Computed values

Q: What does r²SCAN, at 300 K with vibrations give for hexagonal ZrCoGa [P6̄2m]?
A: The V(300 K) from r2SCAN with phonon contributions is 15.64 A^3/atom.

Task: estimate the r²SCAN+rVV10 result for monoclinic Bi₃NbO₈ [Pc].
Answer: average volume per atom 14.0 A^3/atom

Q: What does r²SCAN+rVV10 give for tetragonal Sc₅Te₄ [I4/m] (remark: the magnetic order is undecided)?
A: The magnetization M is 0.47 μB per atom.

Q: What does r²SCAN+rVV10 give for the (20-21) surface of Pd3Pb2Sb [P63/mmc]?
A: The E_surf is 1.03 J m-2.